{"formula": "α-cristobalite SiO₂(101) surface with 4.9 single silanol groups per nm²", "case": "gain peak (mostly the O-H stretch of weakly hydrogen-bonded OH bonded to Si and Sn) in the infrared difference spectrum (after less before, reacting groups only, field normal to the surface, 20 cm-1 line width) of the step Sn-O-H* + HfCl4 → Sn-O-HfCl3* + HCl (earlier: SnCl4 binds at O-H and loses Cl as HCl, then H2O replaces the grafted group's Cl with OH, releasing HCl (three times)), 1.6 nm² cell", "xc": "r2SCAN+rVV10", "remark": "not checked against measurements; the product may have lower forms", "ΔI_IR gained per cell (equal-height single line) [km/mol]": 2.5}
{"formula": "bare Si(001)-2×1", "case": "gain peak (mostly the Si-H stretch of SiH bonded to three Si) in the infrared difference spectrum (after less before, reacting groups only, field normal to the surface, 20 cm-1 line width) of the step NH3(g) → NH2* + H* (at the two atoms of one dimer (bare Si and bare Si)), 2.4 nm² cell", "xc": "r2SCAN+rVV10", "remark": "not checked against measurements; the product may have lower forms", "ΔI_IR gained per cell (equal-height single line) [km/mol]": 17}